First-principles data

HSE06 on r2SCAN geometries predicts that an O atom (neighbours Zn at 2.05 Å (which has 4 O), In at 2.13 Å (5 O), In at 2.18 Å (5 O), In at 2.27 Å (4 O); 2.99 Å from the defect) at an O vacancy (charge +1; the missing O was bonded to 3 In; nearest metals In at 2.1 Å, In at 2.2 Å, In at 2.3 Å, Zn at 2.9 Å and Ga at 3.4 Å) in a-InGaZnO₄ model prepared by cooling at 3 K/ps (remark: not checked against measurements; a learned potential made the glass; this form is never the stable one in HSE06) has an isotropic hyperfine interaction constant of the ¹⁷O nucleus of -132 MHz, a ¹⁷O hyperfine tensor eigenvalue closest to zero of -117 MHz, a ¹⁷O hyperfine tensor eigenvalue of second-largest magnitude of -119 MHz and a ¹⁷O hyperfine coupling Azz (largest-magnitude principal value) of -159 MHz.